Compound  System  Functional  Remark  Adsorption energy (negative if bound) [eV]
SiH4 on F/Ru(0001) at an F precoverage of 11.8 atoms/nm²  1.02 nm² cell  rev-vdW-DF2  this method missed its lab check on clean surfaces  -1.10
H2O adsorbed on Ir(111) precovered with 7.8 CO per nm²  1.03 nm² cell  rev-vdW-DF2  this method missed its lab check on clean surfaces  -0.29